{"formula": "amorphous SiO2 with 4.1×10¹⁴ OH/cm²", "case": "bis(2,4-dimethylpentadienyl)ruthenium adsorbed on a full inhibitor layer of acetic acid (bound by AcOH + OH* → C2H3O2* + H2O; 3.4 per nm²), less one molecule per cell,, 1.45 nm² cell", "xc": "transition-state theory on rev-vdW-DF2//r²SCAN+rVV10", "remark": "not checked against measurements; one patch of a glass that a learned potential made; the slab has a lower form; with estimated vibrations", "log10(k_des/s⁻¹) for molecular desorption at 150 °C": 11.8}
{"formula": "Cu (111), bare", "case": "AlCl3 adsorbed on a full inhibitor layer of butanethiol (bound by BuSH → C4H9S* + ½ H2; 6.1 per nm²), 1.48 nm² cell", "xc": "transition-state theory on optB88-vdW//r²SCAN+rVV10", "remark": "not checked against measurements; with estimated vibrations", "log10(k_des/s⁻¹) for molecular desorption at 150 °C": 11.2, "log10(k_des/s⁻¹) for molecular desorption at 250 °C": 12.1, "log10(k_des/s⁻¹) for molecular desorption at 350 °C": 12.7}
{"formula": "amorphous Al2O3 with 7.2×10¹⁴ OH/cm²", "case": "full inhibitor layer of trimethylamine (bound by NMe3 → NMe3*), 1.11 nm² cell, 0.9 molecules per nm²", "xc": "transition-state theory on r²SCAN+rVV10", "remark": "this method missed its lab check on layers' densities and losses; another form might fill its gaps; one patch of a glass that a learned potential made; the slab has a lower form; this layer may not form", "log10(k_des/s⁻¹) for molecular desorption at 150 °C": 2.5, "log10(k_des/s⁻¹) for molecular desorption at 250 °C": 5.3, "log10(k_des/s⁻¹) for molecular desorption at 350 °C": 7.3, "log10(k_des/s⁻¹) for molecular desorption at 450 °C": 8.6}
{"formula": "a-Si3N4 slab terminated by NH2 (4.3 nm⁻²) and NH (4.3 nm⁻²)", "case": "H2 adsorbed on a full inhibitor layer of trichloro(propyl)silane (bound by Si(nPr)Cl3 + H* → SiC3H7Cl2* + HCl; 2.6 per nm²), 1.16 nm² cell", "xc": "transition-state theory on r²SCAN+rVV10", "remark": "this method missed its lab check on layers' densities and losses; one patch of a glass that a learned potential made; the slab has a lower form", "log10(k_des/s⁻¹) for molecular desorption at 350 °C": 13.0, "log10(k_des/s⁻¹) for molecular desorption at 450 °C": 12.9}
{"formula": "bare Mo(110)", "case": "bis(tert-butylimido)bis(dimethylamido)molybdenum adsorbed on a full inhibitor layer of 3-hexyne (bound by hexyne → C6H9* + ½ H2; 3.3 per nm²), less one molecule per cell,, 1.54 nm² cell", "xc": "transition-state theory on rev-vdW-DF2//r²SCAN+rVV10", "remark": "not checked against measurements; with estimated vibrations", "log10(k_des/s⁻¹) for molecular desorption at 150 °C": 11.7}
{"formula": "amorphous HfO2 with 6.7×10¹⁴ OH/cm²", "case": "tetrakis(dimethylamido)hafnium adsorbed on a full inhibitor layer of pivalic acid (bound by tBuCOOH + OH* → C5H9O2* + H2O; 3.3 per nm²), 1.19 nm² cell", "xc": "transition-state theory on r²SCAN+rVV10", "remark": "not checked against measurements; one patch of a glass that a learned potential made; with estimated vibrations", "log10(k_des/s⁻¹) for molecular desorption at 150 °C": 12.8}
{"formula": "H-covered Si0.5Ge0.5(100)-(2×1) in which both atoms of every dimer carry one H each", "case": "Si2H6 adsorbed, 1.22 nm² cell", "xc": "transition-state theory on r²SCAN+rVV10", "remark": "not checked against measurements; one random arrangement of the alloy", "log10(k_des/s⁻¹) for molecular desorption at 150 °C": 12.6}
{"formula": "Ru (0001), bare", "case": "tetrakis(ethylmethylamido)hafnium adsorbed on a full inhibitor layer of butanethiol (bound by BuSH → C4H9S* + ½ H2; 5.7 per nm²), 1.57 nm² cell", "xc": "transition-state theory on optB88-vdW//r²SCAN+rVV10", "remark": "not checked against measurements; with estimated vibrations", "log10(k_des/s⁻¹) for molecular desorption at 150 °C": 11.0, "log10(k_des/s⁻¹) for molecular desorption at 250 °C": 12.8}